Calculated properties

vdW-DF2 gives CO2 adsorbate on the clean (110) surface of tungsten (intact molecule, surface coverage 0.88 nm^-2) (remark: at best metastable, as a reacted form is lower in r2SCAN+rVV10) a length of the shortest adsorbate-to-surface C-W bond of 2.14 angstrom.